Simulation summary

Q: What does HSE06 on r²SCAN geometries give for a Zn atom (neighbours O at 1.93, 1.95, 2.01 and 2.03 Å; nearest metal Zn at 2.81 Å; 2.49 Å from the defect) at an O vacancy (charge +1; the missing O was bonded to 2 In and 1 Ga; nearest metals In at 1.6 Å, Ga at 1.9 Å, Zn at 2.5 Å, In at 2.8 Å and Ga at 3.0 Å) in reduced-density amorphous InGaZnO₄ (ρ = 4.75 g cm⁻³) (remark: a learned potential made the glass; this form is never the stable one in HSE06)?
A: The s-like net spin within the atom's PAW radius is -0.003 electrons, the α minus β p-electron population in the atom's PAW sphere is -0.002 electrons and the d-projected spin population within the atomic PAW sphere is 0.009 electrons.